Simulation summary

vdW-DF-cx run on Al2MgSi2 (P-3m1) finished: density of states within about 0.2 eV of the Fermi level = 0.171 states/eV per atom
GGA-PBEsol run on CuSc2Mg2 (I4/mmm), uniaxially strained by -1% along [100] finished: density of states within about 0.2 eV of the Fermi level = 0.896 states/eV per atom